DFT results

Within optB86b-vdW, HSi2O3Cl (R3m) is found to have a mean atomic volume of 17 A^3/atom.
Within DFT-r2SCAN, Sr4CuFe3O12 (Im-3m) is found to have a mass density of 5.75 g cm⁻³, an energy relative to competing phases of 12 meV atom⁻¹, an E_coh of 5.07 eV per atom and a D(E_F) of 0.20 per eV per atom.
Within DFT-HSE06, NaLiC2O4 (P1) is found to have a formation energy per atom of -1.6 eV per atom.
CeCrO2N (Pnma) was studied in DFT-r2SCAN, where its mean atomic volume equals 11 A^3/atom.
NaAgPO4 (Pccm) was studied in DFT-r2SCAN, where its mass density equals 3.57 g cm⁻³ and its E_coh equals 4.44 eV per atom.
Tl2HfS3 (P21/m) was studied in r²SCAN+rVV10, where its mass density equals 7.54 g cm⁻³, its energy relative to competing phases equals -13 meV atom⁻¹ and its E_coh equals 4.61 eV per atom.
Within HSE06+D3, CdAsO2F (P1) is found to have a calculated min. direct gap of 3.70 eV, a mass density of 5.39 g cm⁻³ and an energy relative to competing phases of 78 meV atom⁻¹.
Within HSE06, on r²SCAN+rVV10's cells, Ba3GaS4Cl (Pnma) is found to have a rate of change of the HSE06 band gap with pressure of -1.0 meV per GPa and a HSE06 band gap volume deformation potential of 0.05 eV.
Within DFT-r2SCAN, TiTaC2 (P63/mmc) is found to have a magnetization M of 0.0 μB/atom.
Within r²SCANh, AuAsO4 (C2/c) is found to have a magnetization M of 0.0 μB/atom.
RbScI3 (Pnma) was studied in r²SCAN+rVV10, where its formation energy per atom equals -1.4 eV per atom.
Within derived from the RPA on formation and cohesion (on PBEsol's orbitals), Li2PdGe2 (I41/amd) is found to have an E_form(RPA) normalised by the number of Li atoms of -1.03 eV.
Rb3SiTe4 (Cmcm) was studied in r²SCAN+rVV10, where its largest atom-resolved magnetic moment equals 0.12 μB, its μ_0M equals 0.03 T, its magnitude of the spin polarization at the Fermi level equals 89 % and its energy by which FM order is favored over the best competing order equals 6 meV per magnetic atom.
BaMgSiS4 (I222) was studied in r²SCAN+rVV10, where its magnetization M equals 0.0 μB/atom.
Within DFT-PBE, corundum-type Ti2O3 is found to have a compression modulus of 213 GPa. Experiment gives it a bulk modulus of 207.29 GPa (α-Al2O3 type, 300 K, adiabatic, Hill average of single-crystal constants, ultrasonic pulse).
Within G₀W₀@HSE06, Cs2MgH4 (Pnma) (start: HSE06) is found to have a lowest direct HSE06+G0W0 bandgap of 6.71 eV and a minimum direct gap minus fundamental gap (G0W0 on HSE06) of 0.03 eV.